With HSE06 on r²SCAN geometries, we obtain for an O atom (bonded to 1 In, 1 Ga and 2 Zn; 2.67 Å from the defect) at interstitial H (charge +1; as a hydroxyl; nearest metals Zn at 2.4 Å, In at 2.6 Å, In at 2.7 Å, Ga at 2.9 Å and In at 3.4 Å) in low-density non-crystalline InGaZnO4 (mass density 5.53 g/cm³) (remark: such values missed their lab check; a learned potential made the glass; includes a lasting rearrangement of the glass) a ¹⁷O quadrupole coupling C_Q (eQV_zz/h) of 3.81 MHz.